Crystal & Symmetry & Case & Functional & Calculated min. direct gap [eV] \\
\hline
Al$_3$P$_2$As & No. 156 & +1.5% uniaxial strain along [1-100], other dimensions held & PBE+D4 & 1.643 \\
Ta$_3$VO$_{10}$ & No. 6 & - & r²SCAN+rVV10+SOC & 1.867 \\